DFT results

DFT (PBEsol) run on trigonal GaIn2P2As in P3m1 finished: G_VRH = 33.35 GPa, modulus of elasticity (Hill average) = 85.60 GPa, elastic stiffness constant C11 = 114.0 GPa, elastic stiffness constant C12 = 42.29 GPa, elastic stiffness constant C13 = 37.08 GPa, elastic stiffness constant C33 = 132.0 GPa
PET-MAD-S 1.6+D3(BJ) (machine-learned potential) run on wurtzite GaP in P63mc finished: G_VRH = 51.10 GPa, modulus of elasticity (Hill average) = 127.1 GPa, elastic stiffness constant C11 = 157.1 GPa, elastic stiffness constant C12 = 53.84 GPa, elastic stiffness constant C13 = 34.52 GPa, elastic stiffness constant C33 = 185.1 GPa [expt.: GaP (F-43m): shear modulus 56.5 GPa; GaP (zincblende, F-43m): Young's modulus 142.9 GPa (isotropic polycrystal average)]
PET-OMat-S (machine-learned potential) run on Co5Ni2Cu in P3m1 finished: G_VRH = 84.65 GPa, modulus of elasticity (Hill average) = 218.2 GPa, elastic stiffness constant C11 = 302.1 GPa, elastic stiffness constant C12 = 127.4 GPa, elastic stiffness constant C13 = 89.93 GPa, elastic stiffness constant C33 = 331.5 GPa
PET-OMat-S (machine-learned potential) run on monoclinic Mo3ZrCr4N8 in Cm finished: G_VRH = 176.3 GPa, modulus of elasticity (Hill average) = 435.6 GPa, νH = 0.235, isotropic aggregate VP = 8.163 km/s, polycrystalline shear wave velocity = 4.804 km/s, Debye temperature ΘD from the average sound velocity = 748.5 K
SevenNet-0+D3(BJ) (machine-learned potential) run on trigonal InCaAs in P3m1 finished: G_VRH = 18.19 GPa, modulus of elasticity (Hill average) = 48.56 GPa, elastic stiffness constant C11 = 74.38 GPa, elastic stiffness constant C12 = 40.04 GPa, elastic stiffness constant C13 = 36.21 GPa, elastic stiffness constant C33 = 68.68 GPa
EAM (force field) run on cubic FePd in Pm-3m (remark: not the ground state) finished: G_VRH = 42.67 GPa, modulus of elasticity (Hill average) = 118.1 GPa, elastic stiffness constant C11 = 186.7 GPa, elastic stiffness constant C12 = 162.0 GPa, elastic stiffness constant C44 = 91.28 GPa, νH = 0.384
DFT (PBE) run on tetragonal Hf2SrPbO6 in P4/mmm, at 3 GPa finished: G_VRH = 97.01 GPa, modulus of elasticity (Hill average) = 246.2 GPa, elastic stiffness constant C11 = 355.9 GPa, elastic stiffness constant C12 = 88.61 GPa, elastic stiffness constant C13 = 88.37 GPa, elastic stiffness constant C33 = 356.8 GPa
Stillinger-Weber (force field) run on monoclinic ordered Hg0.5Zn0.5S in Cm finished: G_VRH = 25.62 GPa, modulus of elasticity (Hill average) = 69.31 GPa, νH = 0.353, isotropic aggregate VP = 4.290 km/s, polycrystalline shear wave velocity = 2.046 km/s, Debye temperature ΘD from the average sound velocity = 243.1 K